Computed values

monoclinic Sn₅GeSi₃C in Cm, under 1.5 GPa; optB88-vdW; mean density of states in a window of roughly ±0.2 eV centred on E_F: 0.051 states/eV per atom
tetragonal RbNaIn₂Si₂ in P4mm, keeping the KNaIn₂Si₂ lattice; HSE06; mean density of states in a window of roughly ±0.2 eV centred on E_F: 0.126 states/eV per atom
fluorite-type CoSi₂, +1% biaxial strain parallel to (111); SCAN+rVV10; mean density of states in a window of roughly ±0.2 eV centred on E_F: 0.326 states/eV per atom; mean Fermi speed: 7.795 10⁵ m/s; strain-induced change in total energy: 2.748 meV/atom; average in-plane normal stress (+ tensile, − compressive): 3.313 GPa
cubic PdGaAl in F-43m; HISS; mean density of states in a window of roughly ±0.2 eV centred on E_F: 0.300 states/eV per atom; mean Fermi speed: 13.72 10⁵ m/s
Ru2NiAl3 in P-3m1, +4.5% biaxial strain in the (0001) plane, other dimensions held; vdW-DF3-opt2; mean density of states in a window of roughly ±0.2 eV centred on E_F: 0.266 states/eV per atom; strain-induced change in total energy: 67.66 meV/atom; average in-plane normal stress (+ tensile, − compressive): 16.75 GPa
tetragonal MgScAu₂ in P4/mmm; PBEsol; mean density of states in a window of roughly ±0.2 eV centred on E_F: 0.475 states/eV per atom; mean Fermi speed: 7.203 10⁵ m/s; Hill shear modulus: 35.62 GPa; E_VRH: 95.23 GPa; unscreened plasma energy averaged over polarisation directions: 6.388 eV; in-plane Drude plasma frequency: 6.167 eV
tetragonal Y₂NiGa in P4/mmm; LDA; mean density of states in a window of roughly ±0.2 eV centred on E_F: 0.559 states/eV per atom
cubic Mo₃Pd in Pm-3n, keeping the Nb₃Pd lattice; mBEEF; mean density of states in a window of roughly ±0.2 eV centred on E_F: 1.153 states/eV per atom